According to HSE06, MgCdS2 (space group P-4m2) (on the lattice of MgCdSe2) has a bulk modulus of 31 GPa.
At the MACE-MPA-0 (machine-learned potential) level, Mg2Pt2ZnIn (space group P-4m2) shows a bulk modulus of 73 GPa.
At the r2SCAN level, Ni₇Si (space group No. 187) (remark: doubtful) shows a bulk modulus of 222 GPa.
At the r2SCAN level, Pb₃Nb₂TiO₉ (space group No. 164) (on the lattice of Ba3Nb2TiO9) shows a bulk modulus of 158 GPa.
According to PBEsol, InTlH₆ (space group No. 225) has a bulk modulus of 45 GPa.
According to MACE-MPA-0 (machine-learned potential), cesium tetrachloromanganate(II) (space group No. 139) (remark: not the ground state) has a bulk modulus of 18 GPa.
According to PET-MAD-S 1.6 (machine-learned potential), NbCu₆Al₅ (space group No. 65) (remark: doubtful: it relaxed to a cell whose proportions differ from the given one's by over 8%) has a bulk modulus of 118 GPa.
At the HSE06 level, SrPdGe₃ (space group No. 107) shows a bulk modulus of 78 GPa.